First-principles data

crystal  system  theory  remark  In 1s BE shift (initial state only) vs. mean In BE of the defect-free film [eV]  initial-state In 1s core-level shift (CLS) from the same atom's binding energy in the pristine structure [eV]
amorphous In-Ga-Zn-O (In:Ga:Zn = 4:1:1)  In atom (bonded to 5 O; 3.10 Å from the defect) at interstitial H (charge -1; as a hydroxyl; nearest metals Zn at 2.4 Å, In at 2.7 Å, In at 3.1 Å, Ga at 3.1 Å and Ga at 3.2 Å)  r2SCAN meta-GGA  not checked against measurements; a learned potential made the glass; it may ionize in a larger cell; metals trap two of the electrons, and in HSE06 such forms are almost never as stable as charge +1; includes a lasting rearrangement of the glass; without the cell's charged background, about 0.2 eV higher per unit of positive charge; with the core hole its sign may differ  0.30  0.07